Computed values

1. quartz (silicon dioxide) [P3221, No. 154], O vacancy defect, charge -1, spin 1/2, about C1 symmetry, nucleus: O with 2 Si at 1.61 Å, 3.88 Å from the atom with the most spin: DD-PBE0 on HSE06 geometries (remark: a lower, rearranged state exists) isotropic ¹⁷O hyperfine constant A_iso -4.62 MHz, ¹⁷O axial hyperfine parameter b with A∥ = a + 2b -0.48 MHz, oxygen-17 quadrupole coupling constant (QCC) -5.65 MHz, ∫(ρ↑ − ρ↓) dV over the atom's Voronoi cell 0.014 electrons
2. monoclinic HfO2 [P21/c], F on O's site next to a vacancy of O, charge 0, spin 1/2, on the O site with 4 Hf at a mean 2.20 Å and the O site with 3 Hf at a mean 2.08 Å, about C1 symmetry, nucleus: O with 4 Hf at 2.11 to 2.25 Å, 3.92 Å from the atom with the most spin: r2SCAN on HSE06 geometries (remark: in a test radical the isotropic part was over 25% off the all-electron value) isotropic ¹⁷O hyperfine constant A_iso -8.68 MHz, ¹⁷O axial hyperfine parameter b with A∥ = a + 2b -3.67 MHz